DFT results

Crystal & System & Theory & Remark & IAO-derived net atomic charge q(Ge) in the ground state [e] \\
\hline
GeO$_{2}$-on-germanium system with (001) substrate orientation & Ge atom (bonded to 1 H at 1.53 Å and 3 Ge at 2.40 to 2.46 Å; 0.9 Å into the Ge from the interface) in a stack & HSE06 & one small model of the interface & 0.02 \\
SiO$_{2}$/Si$_{0.5}$Ge$_{0.5}$(001) strained to Si & Ge atom (bonded to 2 Si at 2.41 to 2.58 Å and 2 Ge at 2.45 to 2.46 Å; 4.2 Å from the defect's centre; 7.7 Å into the Si0.5Ge0.5 from the other interface) at interstitial H (charge -1; 7.9 Å into the Si0.5Ge0.5 from the interface) in a stack & HSE06 & one small model of the interface; the alloy is an ordered stand-in & -0.15 \\